Calculated properties

With r2SCAN, we obtain for Pd2Zn [P2/m] a CIE 1976 lightness of 82, a redness (a*) of 1, a color parameter b* of 5 and a chroma C* of 5.

Calculations on Ca3Pd2Au2 [C2/m] with r2SCAN yield a CIE 1976 lightness of 76, a redness (a*) of 5, a color parameter b* of 13 and a chroma C* of 14.

Calculations on CuAg4 [I4/mmm] with r2SCAN yield a CIE 1976 lightness of 95, a redness (a*) of 0.00, a color parameter b* of 17 and a chroma C* of 17.

With r2SCAN, we obtain for Sc4MgRhIr2 [R-3m] a CIE 1976 lightness of 75, a redness (a*) of 4, a color parameter b* of 17 and a chroma C* of 17.